First-principles data

r²SCAN+rVV10 run on Au(111) on SrO(001) (rock salt structure) finished: spacing = 2.88 Å
r²SCAN+rVV10 run on Cu(001) on BaO-ended BaZrO3(001) (cubic perovskite structure) (remark: this method failed a lab check: a work of adhesion's change between two substrates) finished: work of separation = 0.84 J/m², work of adhesion (at most twice the metal's surface energy) = 0.84 J/m², contact angle = 126 degrees